Computed values

formula & space group & method & elastic constant C44 [GPa] & Poisson's ratio (Hill average) & longitudinal speed of sound in a polycrystal [km/s] & transverse speed of sound in a polycrystal [km/s] & elastic Debye temperature [K] \\
\hline
rhombohedral Zn3Hg2Se4Te & R3m, no. 160 & SevenNet-l3i5 (machine-learned potential) & 14.33 & 0.344 & 3.355 & 1.636 & 181.0 \\
cubic AlSc3 & Pm-3m, no. 221 & DFT (LDA) & 54.55 & 0.229 & 6.221 & 3.687 & 447.2 \\